Simulation summary

Task: estimate the GGA-PBEsol result for CPbSc3 [#221].
Answer: volume 18.3 Å³/atom